DFT results

| crystal | symmetry | system | functional | remark | result |
|---|---|---|---|---|---|
| HfZrO4 | Pc | yttrium–hydrogen complex (Y_Hf–H_i), polar orthorhombic phase, Hf and Zr in alternate (001) planes, charge -2, atom: Y with 7 O at 2.23 to 2.43 Å and 1 H at 2.38 Å, part of the defect | HSE06 ΔSCF on r2SCAN geometries | such values missed their lab check, which had only other elements | core-level Y 3d binding-energy shift (relative to Y on Hf's site at charge -1) 0.11 eV |
| cubic Y2O3 | - | zirconium–vacancy complex (Zr_Y–Vac_O), charge -1, on the Y site with 6 O at 2.25 to 2.33 Å, atom: Y with 5 O at 2.23 to 2.34 Å, 2.3 Å from the defect | PBEsol ΔSCF on r2SCAN geometries | such values missed their lab check, which had only other elements; the ground state's spin is unsure; less sure, as charge may have moved towards the hole | core-level Y 3d binding-energy shift (relative to the same site in the perfect crystal) -0.77 eV; core-level Y 3d binding-energy shift (relative to the mean over Y's sites in the perfect crystal) -0.79 eV |